Computed values

crystal, symmetry, theory, remark, enthalpy of formation [eV atom⁻¹]
TaRu₂In, No. 225, HSE06 hybrid DFT, doubtful: it includes the strain energy of another functional's geometry, -0.6